Computed values

Q: What does PET-OMat-S (machine-learned potential) give for Tl2Pb2FeO6 [I4/mmm] (remark: doubtful: it relaxed to a cell whose proportions differ from the given one's by over 8%; without LO-TO splitting)?
A: The top optical phonon is 578 cm⁻¹.